Calculated properties

* monoclinic HfO$_{2}$ [P2$_{1}$/c, no. 14], (Zr$_{Hf}$–V$_{O}$) defect complex: HSE06 (remark: another spin is within 0.1 eV) net spin moment at charge -2 0 Bohr magnetons
* bixbyite In2O3 [Ia-3], N on O's site next to Ti on In's site: HSE06 (remark: N_O–Ti_In(+5) may not be converged) net spin moment at charge +5 1 Bohr magnetons